Simulation summary

| crystal | symmetry | theory | volume [Å³ per atom] |
|---|---|---|---|
| CrAgF₅ | Pmmm, No. 47 | r2SCAN+U | 13.9 |
| ThPrAsSe | R3m, No. 160 | r2SCAN+rVV10 | 27.0 |